First-principles data

crystal  symmetry  functional  result
V3MgI8  C2/m  DFT-HSE06  theoretical band gap 3.70 eV
InSrRbO3  Cmcm  r²SCAN shifted to the HSE06 gap  onset of direct absorption at 1 per μm 3.83 eV; theoretical onset above band gap 0.28 eV; onset of direct absorption at 10 per μm 4.56 eV; direct absorption at 589 nm 0.00 per μm; efficiency of an ideal solar cell 0.5 μm thick by direct absorption 0.3 %